DFT results

Formula, Space group, System, Theory, Remark, Formation energy [eV per atom], measured
Sc3SbSe2, C2/c, -, PBEsol, -, -1.44, -
HfZrNb4Al8, P4/mmm, -, BEEF-vdW, -, -0.39, -
Sc₅As₄Se, "Immm, No. 71", -, BEEF-vdW, doubtful: it includes the strain energy of another functional's geometry, -1.42, -
Hf3ZrSeTe7, Cm, "sheet, 1 layer", HSE06+D3(BJ), doubtful: it includes the strain energy of another functional's geometry, -0.86, -
Y₂Ag₂MgGa₂, "C2/m, No. 12", -, r²SCAN+D3(BJ)-ATM+SOC, -, -0.44, -
Mg₂Ag₃PdAl₄, "P1, No. 1", -, AM05, doubtful: it includes the strain energy of another functional's geometry, -0.22, -
SrCaMg₂Zn₂Ge₄, "C222, No. 21", -, HSE06, doubtful: it includes the strain energy of another functional's geometry, -0.40, -
Ga8TeSe3S4, Cm, -, MACE-MPA-0+D3(BJ) (machine-learned potential), -, -0.62, -
Ti₄CN₂, "P1, No. 1", -, PBEsol, -, -1.43, -
Mn2FePtNi4Pd4, P1, -, PET-OMat-S (machine-learned potential), -, -0.14, -
Ag₃AuCu₂Ga₄, "Amm2, No. 38", -, PET-OMat-S (machine-learned potential), -, -0.04, -
PtI₃, "C2/c, No. 15", -, rSCAN, doubtful: it includes the strain energy of another functional's geometry, -0.37, PtI3 (phase not stated): formation enthalpy = -36.4 kJ/mol (298 K)